First-principles data

thermal ALD of PtSi on Si-terminated PtSi(011) (axes b < a < c) from Pt(CH3)2(CO)2, then SiH4, then H2, doses: 10 Pa for 2 s then 100 Pa for 10 s then 100 Pa for 10 s, with 5 s purges / a mean-field microkinetic model on r2SCAN+rVV10//rev-vdW-DF2 (worse than guessing on published processes) (remark: this model missed its lab check; growth from the precursor alone may be false; the model has no sink for the precursor's carbon, so any that stays limits growth; saturation is unsure, as dense layers rebuild the surface; unlimited, CVD-like growth from an endless supply of gas, with solid C favoured) / net growth per cycle (GPC) of Pt at 300 °C 2.8 atoms/nm² / net growth per cycle (GPC) of Si at 300 °C 2.8 atoms/nm² / net growth per cycle (GPC) of Pt at 400 °C 13 atoms/nm² / net growth per cycle (GPC) of Si at 400 °C 13 atoms/nm²